MgZnBe2Se3S (space group Pm) was studied in derived from a search for surface states (r²SCAN+rVV10) (remark: may differ on a face or cut of like energy), where its surface band gap as a percentage of the bulk gap at the semi-local level equals 89 %.

Cu3 Ga3 P8 S4 Si5 (space group C2, no. 5) was studied in derived from a search for surface states (r²SCAN), where its surface band gap as a percentage of the bulk gap at the semi-local level equals 76 %.

AgMgBeAlTe4 (space group I-4) was studied in derived from a search for surface states (r²SCAN+rVV10), where its surface band gap as a percentage of the bulk gap at the semi-local level equals 77 %.

ZnInGaP4H4 (space group I-4) was studied in derived from a search for surface states (r²SCAN), where its surface band gap as a percentage of the bulk gap at the semi-local level equals 90 %.

CuAlSeS (space group I212121) was studied in derived from a search for surface states (r²SCAN) (remark: may differ on a face or cut of like energy), where its surface band gap as a percentage of the bulk gap at the semi-local level equals 100 %.

Within derived from a search for surface states (r²SCAN+rVV10), PoO(TeO3) (space group C2/c) (remark: may differ on a face or cut of like energy) is found to have a surface band gap as a percentage of the bulk gap at the semi-local level of 99 %.

aluminum arsenide was studied in derived from a search for surface states (r²SCAN), where its surface band gap as a percentage of the bulk gap at the semi-local level equals 73 %.

calcium carbide-II was studied in derived from a search for surface states (r²SCAN), where its surface band gap as a percentage of the bulk gap at the semi-local level equals 88 %.

Within derived from a search for surface states (r²SCAN), Mg3 N1 P1 (space group Pnma, no. 62) (remark: may differ on a face or cut of like energy) is found to have a surface band gap as a percentage of the bulk gap at the semi-local level of 79 %.

Within derived from a search for surface states (r²SCAN), barium hydride (space group Fm3̄m, no. 225) is found to have a surface band gap as a percentage of the bulk gap at the semi-local level of 100 %.

Ga2 Ge1 O5 (space group Pnnm, no. 58) was studied in derived from a search for surface states (r²SCAN), where its surface band gap as a percentage of the bulk gap at the semi-local level equals 55 %.

Within derived from a search for surface states (r²SCAN+rVV10), BaPbS2 (space group R-3m) (remark: may differ on a face or cut of like energy) is found to have a surface band gap as a percentage of the bulk gap at the semi-local level of 100 %.

Be1 Mg3 Te5 Zn1 (space group P1, no. 1) was studied in derived from a search for surface states (r²SCAN+rVV10) (remark: may differ on a face or cut of like energy), where its surface band gap as a percentage of the bulk gap at the semi-local level equals 96 %.